{"compound": "Fe2 O9 Se3", "space_group": "P63/m, No. 176", "system": "at 300 kelvin", "method": "r2SCAN+U", "lattice component of thermal conductivity (κ_l) [W m⁻¹ K⁻¹]": 3.2, "isotopically pure lattice thermal conductivity [W m⁻¹ K⁻¹]": 3.2, "phonon thermal conductivity for a grain size of 100 nm [W m⁻¹ K⁻¹]": 2.2, "lattice thermal diffusivity (D_lat) [mm²/s]": 1.4, "ρc_v [MJ/(m³ K)]": 2.19, "anharmonic linewidth/frequency (heat-capacity-weighted, %)": 3.0}
{"compound": "Ba1 N8 O1 Si6", "space_group": "Imm2, No. 44", "system": "at 600 kelvin", "method": "DFT (r2SCAN)", "lattice contribution to the thermal conductivity parallel to a [W m⁻¹ K⁻¹]": 6.7, "κ_lat (b axis) [W m⁻¹ K⁻¹]": 6.5, "lattice thermal conductivity κ_l in the c direction [W m⁻¹ K⁻¹]": 8.9}
{"compound": "In2 Mn1 O6 Sn1", "space_group": "R3, No. 146", "system": "at 600 kelvin", "method": "r2SCAN+U", "lattice component of thermal conductivity (κ_l) [W m⁻¹ K⁻¹]": 4.6, "isotopically pure lattice thermal conductivity [W m⁻¹ K⁻¹]": 4.6, "phonon thermal conductivity for a grain size of 100 nm [W m⁻¹ K⁻¹]": 3.2, "lattice thermal diffusivity (D_lat) [mm²/s]": 1.5, "ρc_v [MJ/(m³ K)]": 3.13, "anharmonic linewidth/frequency (heat-capacity-weighted, %)": 4.0}
{"compound": "La2 Sr1 Te4", "space_group": "I-42d, No. 122", "system": "at 600 kelvin", "method": "r2SCAN+rVV10", "lattice contribution to the thermal conductivity parallel to a [W m⁻¹ K⁻¹]": 0.72, "κ_lat (b axis) [W m⁻¹ K⁻¹]": 0.72, "lattice thermal conductivity κ_l in the c direction [W m⁻¹ K⁻¹]": 0.75}
{"compound": "alpha-PtO2", "space_group": "P-3m1, No. 164", "system": "at 600 kelvin", "method": "r2SCAN+rVV10", "lattice contribution to the thermal conductivity parallel to a [W m⁻¹ K⁻¹]": 180, "κ_lat (b axis) [W m⁻¹ K⁻¹]": 180, "lattice thermal conductivity κ_l in the c direction [W m⁻¹ K⁻¹]": 3.2}
{"compound": "Cr2TiO5", "space_group": "Cmcm", "system": "at 300 K", "method": "r2SCAN+U", "lattice contribution to the thermal conductivity parallel to a [W m⁻¹ K⁻¹]": 31, "κ_lat (b axis) [W m⁻¹ K⁻¹]": 29, "lattice thermal conductivity κ_l in the c direction [W m⁻¹ K⁻¹]": 32}
{"compound": "CoPtRuO6", "space_group": "P-31c", "system": "at 600 K", "method": "r2SCAN+U", "remark": "metallic, and in good metals electrons carry most of the heat; the lattice part leaves out scattering by electrons, so may be too high", "lattice contribution to the thermal conductivity parallel to a [W m⁻¹ K⁻¹]": 4.7, "κ_lat (b axis) [W m⁻¹ K⁻¹]": 4.7, "lattice thermal conductivity κ_l in the c direction [W m⁻¹ K⁻¹]": 3.2}
{"compound": "olivine Mn2GeS4", "system": "at 300 kelvin", "method": "DFT (r2SCAN)", "lattice component of thermal conductivity (κ_l) [W m⁻¹ K⁻¹]": 2.4, "isotopically pure lattice thermal conductivity [W m⁻¹ K⁻¹]": 2.4, "phonon thermal conductivity for a grain size of 100 nm [W m⁻¹ K⁻¹]": 1.6, "lattice thermal diffusivity (D_lat) [mm²/s]": 1.3, "ρc_v [MJ/(m³ K)]": 1.86, "anharmonic linewidth/frequency (heat-capacity-weighted, %)": 3.1}
{"compound": "Al1 Ge1 O5 Y1", "space_group": "Pbam, No. 55", "system": "at 600 kelvin", "method": "DFT (r2SCAN)", "lattice component of thermal conductivity (κ_l) [W m⁻¹ K⁻¹]": 5.5, "isotopically pure lattice thermal conductivity [W m⁻¹ K⁻¹]": 5.5, "phonon thermal conductivity for a grain size of 100 nm [W m⁻¹ K⁻¹]": 4.3, "lattice thermal diffusivity (D_lat) [mm²/s]": 1.6, "ρc_v [MJ/(m³ K)]": 3.54, "anharmonic linewidth/frequency (heat-capacity-weighted, %)": 2.8}
{"compound": "Pr1 S6 Y3", "space_group": "P21/m, No. 11", "system": "at 300 kelvin", "method": "DFT (r2SCAN)", "lattice contribution to the thermal conductivity parallel to a [W m⁻¹ K⁻¹]": 2.5, "κ_lat (b axis) [W m⁻¹ K⁻¹]": 4.7, "lattice thermal conductivity κ_l in the c direction [W m⁻¹ K⁻¹]": 3.2}
{"compound": "Cs1 In3", "space_group": "I-4m2, No. 119", "system": "at 300 kelvin", "method": "DFT (r2SCAN)", "lattice contribution to the thermal conductivity parallel to a [W m⁻¹ K⁻¹]": 0.54, "κ_lat (b axis) [W m⁻¹ K⁻¹]": 0.54, "lattice thermal conductivity κ_l in the c direction [W m⁻¹ K⁻¹]": 0.56}
{"compound": "Ca1 Hf1 O3", "space_group": "R-3, No. 148", "system": "at 600 kelvin", "method": "DFT (r2SCAN)", "lattice component of thermal conductivity (κ_l) [W m⁻¹ K⁻¹]": 4.8, "isotopically pure lattice thermal conductivity [W m⁻¹ K⁻¹]": 4.8, "phonon thermal conductivity for a grain size of 100 nm [W m⁻¹ K⁻¹]": 3.3, "lattice thermal diffusivity (D_lat) [mm²/s]": 1.7, "ρc_v [MJ/(m³ K)]": 2.87, "anharmonic linewidth/frequency (heat-capacity-weighted, %)": 3.9}
{"compound": "Al2 Mg1 S6 Te1", "space_group": "C2/c, No. 15", "system": "at 300 kelvin", "method": "DFT (r2SCAN)", "lattice contribution to the thermal conductivity parallel to a [W m⁻¹ K⁻¹]": 2.7, "κ_lat (b axis) [W m⁻¹ K⁻¹]": 2.6, "lattice thermal conductivity κ_l in the c direction [W m⁻¹ K⁻¹]": 3.3}
{"compound": "Ge1 S6 Si2", "space_group": "C2/c, No. 15", "system": "at 300 kelvin", "method": "DFT (r2SCAN)", "lattice component of thermal conductivity (κ_l) [W m⁻¹ K⁻¹]": 3.0, "isotopically pure lattice thermal conductivity [W m⁻¹ K⁻¹]": 3.1, "phonon thermal conductivity for a grain size of 100 nm [W m⁻¹ K⁻¹]": 2.1, "lattice thermal diffusivity (D_lat) [mm²/s]": 2.0, "ρc_v [MJ/(m³ K)]": 1.52, "anharmonic linewidth/frequency (heat-capacity-weighted, %)": 1.4}
{"compound": "double perovskite Sr2MnUO6", "system": "at 300 kelvin", "method": "r2SCAN+U", "lattice contribution to the thermal conductivity parallel to a [W m⁻¹ K⁻¹]": 3.0, "κ_lat (b axis) [W m⁻¹ K⁻¹]": 2.8, "lattice thermal conductivity κ_l in the c direction [W m⁻¹ K⁻¹]": 3.1}
{"compound": "Ir1 Se1 Sn1", "space_group": "P21/c, No. 14", "system": "at 600 kelvin", "method": "DFT (r2SCAN)", "lattice component of thermal conductivity (κ_l) [W m⁻¹ K⁻¹]": 6.8, "isotopically pure lattice thermal conductivity [W m⁻¹ K⁻¹]": 6.9, "phonon thermal conductivity for a grain size of 100 nm [W m⁻¹ K⁻¹]": 4.1, "lattice thermal diffusivity (D_lat) [mm²/s]": 3.4, "ρc_v [MJ/(m³ K)]": 2.01, "anharmonic linewidth/frequency (heat-capacity-weighted, %)": 1.0}
{"compound": "K4CdP2", "space_group": "R-3m", "system": "at 300 K", "method": "r2SCAN+rVV10", "lattice component of thermal conductivity (κ_l) [W m⁻¹ K⁻¹]": 1.5, "isotopically pure lattice thermal conductivity [W m⁻¹ K⁻¹]": 1.5, "phonon thermal conductivity for a grain size of 100 nm [W m⁻¹ K⁻¹]": 1.1, "lattice thermal diffusivity (D_lat) [mm²/s]": 1.3, "ρc_v [MJ/(m³ K)]": 1.13, "anharmonic linewidth/frequency (heat-capacity-weighted, %)": 3.9}
{"compound": "Ca3(BO3)As", "space_group": "P63/mmc", "system": "at 300 K", "method": "DFT (r2SCAN)", "lattice contribution to the thermal conductivity parallel to a [W m⁻¹ K⁻¹]": 3.0, "κ_lat (b axis) [W m⁻¹ K⁻¹]": 3.0, "lattice thermal conductivity κ_l in the c direction [W m⁻¹ K⁻¹]": 3.4}
{"compound": "Cu1 F4 Na2", "space_group": "P21/c, No. 14", "system": "at 300 kelvin", "method": "DFT (r2SCAN)", "lattice contribution to the thermal conductivity parallel to a [W m⁻¹ K⁻¹]": 2.5, "κ_lat (b axis) [W m⁻¹ K⁻¹]": 2.1, "lattice thermal conductivity κ_l in the c direction [W m⁻¹ K⁻¹]": 2.1}
{"compound": "Cl8 Mn3 Tl2", "space_group": "C2/m, No. 12", "system": "at 300 kelvin", "method": "r2SCAN+U+rVV10", "lattice component of thermal conductivity (κ_l) [W m⁻¹ K⁻¹]": 0.66, "isotopically pure lattice thermal conductivity [W m⁻¹ K⁻¹]": 0.66, "phonon thermal conductivity for a grain size of 100 nm [W m⁻¹ K⁻¹]": 0.57, "lattice thermal diffusivity (D_lat) [mm²/s]": 0.46, "ρc_v [MJ/(m³ K)]": 1.45, "anharmonic linewidth/frequency (heat-capacity-weighted, %)": 7.1}
{"compound": "S3 Ta1", "space_group": "C2/m, No. 12", "system": "at 600 kelvin", "method": "r2SCAN+rVV10", "remark": "metallic, and in good metals electrons carry most of the heat; the lattice part leaves out scattering by electrons, so may be too high", "lattice component of thermal conductivity (κ_l) [W m⁻¹ K⁻¹]": 3.7, "isotopically pure lattice thermal conductivity [W m⁻¹ K⁻¹]": 3.7, "phonon thermal conductivity for a grain size of 100 nm [W m⁻¹ K⁻¹]": 2.7, "lattice thermal diffusivity (D_lat) [mm²/s]": 1.8, "ρc_v [MJ/(m³ K)]": 2.04, "anharmonic linewidth/frequency (heat-capacity-weighted, %)": 2.2}
{"compound": "ZnInAlTeSe3", "space_group": "P1", "system": "at 300 K", "method": "r2SCAN+rVV10", "lattice component of thermal conductivity (κ_l) [W m⁻¹ K⁻¹]": 5.6, "isotopically pure lattice thermal conductivity [W m⁻¹ K⁻¹]": 5.7, "phonon thermal conductivity for a grain size of 100 nm [W m⁻¹ K⁻¹]": 3.0, "lattice thermal diffusivity (D_lat) [mm²/s]": 3.8, "ρc_v [MJ/(m³ K)]": 1.45, "anharmonic linewidth/frequency (heat-capacity-weighted, %)": 0.87}
{"compound": "LiSiON", "space_group": "Pca21", "system": "at 600 K", "method": "DFT (r2SCAN)", "lattice contribution to the thermal conductivity parallel to a [W m⁻¹ K⁻¹]": 11, "κ_lat (b axis) [W m⁻¹ K⁻¹]": 5.9, "lattice thermal conductivity κ_l in the c direction [W m⁻¹ K⁻¹]": 13}
{"compound": "alpha-alane (AlH3)", "system": "at 300 kelvin", "method": "DFT (r2SCAN)", "lattice contribution to the thermal conductivity parallel to a [W m⁻¹ K⁻¹]": 87, "κ_lat (b axis) [W m⁻¹ K⁻¹]": 87, "lattice thermal conductivity κ_l in the c direction [W m⁻¹ K⁻¹]": 140}
{"compound": "Al1 Ba2 S5 Y1", "space_group": "Cmc21, No. 36", "system": "at 300 kelvin", "method": "r2SCAN+rVV10", "lattice contribution to the thermal conductivity parallel to a [W m⁻¹ K⁻¹]": 4.9, "κ_lat (b axis) [W m⁻¹ K⁻¹]": 1.5, "lattice thermal conductivity κ_l in the c direction [W m⁻¹ K⁻¹]": 2.1}
{"compound": "N3 Sb1 Sc4", "space_group": "P63/mmc, No. 194", "system": "at 600 kelvin", "method": "DFT (r2SCAN)", "remark": "metallic, and in good metals electrons carry most of the heat; the lattice part leaves out scattering by electrons, so may be too high", "lattice component of thermal conductivity (κ_l) [W m⁻¹ K⁻¹]": 5.0, "isotopically pure lattice thermal conductivity [W m⁻¹ K⁻¹]": 5.0, "phonon thermal conductivity for a grain size of 100 nm [W m⁻¹ K⁻¹]": 4.2, "lattice thermal diffusivity (D_lat) [mm²/s]": 1.8, "ρc_v [MJ/(m³ K)]": 2.79, "anharmonic linewidth/frequency (heat-capacity-weighted, %)": 2.1}
{"compound": "Al3 Cr1 S6", "space_group": "R3, No. 146", "system": "at 300 kelvin", "method": "DFT (r2SCAN)", "lattice component of thermal conductivity (κ_l) [W m⁻¹ K⁻¹]": 7.0, "isotopically pure lattice thermal conductivity [W m⁻¹ K⁻¹]": 7.0, "phonon thermal conductivity for a grain size of 100 nm [W m⁻¹ K⁻¹]": 4.7, "lattice thermal diffusivity (D_lat) [mm²/s]": 3.4, "ρc_v [MJ/(m³ K)]": 2.02, "anharmonic linewidth/frequency (heat-capacity-weighted, %)": 1.4}
{"compound": "scheelite-type BaMoO4", "system": "at 600 kelvin", "method": "DFT (r2SCAN)", "lattice component of thermal conductivity (κ_l) [W m⁻¹ K⁻¹]": 1.4, "isotopically pure lattice thermal conductivity [W m⁻¹ K⁻¹]": 1.4, "phonon thermal conductivity for a grain size of 100 nm [W m⁻¹ K⁻¹]": 1.3, "lattice thermal diffusivity (D_lat) [mm²/s]": 0.62, "ρc_v [MJ/(m³ K)]": 2.27, "anharmonic linewidth/frequency (heat-capacity-weighted, %)": 5.4}
{"compound": "In1 P3 Si1", "space_group": "Pnma, No. 62", "system": "at 300 kelvin", "method": "DFT (r2SCAN)", "lattice contribution to the thermal conductivity parallel to a [W m⁻¹ K⁻¹]": 4.1, "κ_lat (b axis) [W m⁻¹ K⁻¹]": 4.9, "lattice thermal conductivity κ_l in the c direction [W m⁻¹ K⁻¹]": 2.6}
{"compound": "Li1 O8 Ta3", "space_group": "C2/c, No. 15", "system": "at 300 kelvin", "method": "DFT (r2SCAN)", "lattice component of thermal conductivity (κ_l) [W m⁻¹ K⁻¹]": 3.4, "isotopically pure lattice thermal conductivity [W m⁻¹ K⁻¹]": 3.4, "phonon thermal conductivity for a grain size of 100 nm [W m⁻¹ K⁻¹]": 2.6, "lattice thermal diffusivity (D_lat) [mm²/s]": 1.2, "ρc_v [MJ/(m³ K)]": 2.71, "anharmonic linewidth/frequency (heat-capacity-weighted, %)": 3.3}
{"compound": "F6 Mg2 Mn1", "space_group": "P-31m, No. 162", "system": "at 300 kelvin", "method": "r2SCAN+U", "lattice contribution to the thermal conductivity parallel to a [W m⁻¹ K⁻¹]": 8.8, "κ_lat (b axis) [W m⁻¹ K⁻¹]": 8.8, "lattice thermal conductivity κ_l in the c direction [W m⁻¹ K⁻¹]": 6.8}
{"compound": "Ce1 Cs1 Cu1 S3", "space_group": "Cmcm, No. 63", "system": "at 600 kelvin", "method": "r2SCAN+rVV10", "lattice contribution to the thermal conductivity parallel to a [W m⁻¹ K⁻¹]": 1.5, "κ_lat (b axis) [W m⁻¹ K⁻¹]": 0.56, "lattice thermal conductivity κ_l in the c direction [W m⁻¹ K⁻¹]": 1.3}